Within HSE06 (partly with r²SCAN force constants) + T-matrix and Boltzmann transport, Cr<sub>i</sub> in wurtzite AlN (space group P6<sub>3</sub>mc) (orientation-averaged, defect charge +3, spin moment 3 μ<sub>B</sub>, neglecting scattering by free electrons and holes) (remark: the same calculation in r2SCAN missed its lab check on dopants that give free carriers; the defect's scattering is probably a little low; leaves out scattering by the defect's spin or reorientation) is found to have a threshold defect concentration (10% decrease in lattice thermal conductivity κ<sub>lat</sub>, 300 K) of 4.6e+18 cm^-3 and a threshold defect concentration (50% decrease in lattice thermal conductivity κ<sub>lat</sub>, 300 K) of 6.2e+19 cm^-3.
Within PBEsol (partly with r²SCAN force constants) + T-matrix and Boltzmann transport, Al<sub>Zn</sub> in ZnTe (space group F-43m) (charge state +1, free-carrier scattering neglected) (remark: the same calculation in r2SCAN missed its lab check on dopants that give free carriers; the defect's scattering is probably a little low) is found to have a threshold defect concentration (10% decrease in lattice thermal conductivity κ<sub>lat</sub>, 300 K) of 1.1e+20 cm^-3.
Zn<sub>i</sub> in zinc-blende InAs (space group F-43m) (charge state +2, free-carrier scattering neglected) was studied in HSE06 (partly with r²SCAN force constants) + T-matrix and Boltzmann transport (remark: the same calculation in r2SCAN missed its lab check on dopants that give free carriers; the defect's scattering is probably a little low), where its threshold defect concentration (10% decrease in lattice thermal conductivity κ<sub>lat</sub>, 300 K) equals 9.9e+18 cm^-3 and its threshold defect concentration (50% decrease in lattice thermal conductivity κ<sub>lat</sub>, 300 K) equals 1.9e+20 cm^-3.
As<sub>i</sub> in zinc-blende GaP (charge state -1, free-carrier scattering neglected) was studied in r²SCAN + T-matrix and Boltzmann transport (remark: this method missed its lab check on dopants that give free carriers; the defect's scattering is probably a little low), where its threshold defect concentration (10% decrease in lattice thermal conductivity κ<sub>lat</sub>, 300 K) equals 4.7e+17 cm^-3 and its threshold defect concentration (50% decrease in lattice thermal conductivity κ<sub>lat</sub>, 300 K) equals 1e+19 cm^-3.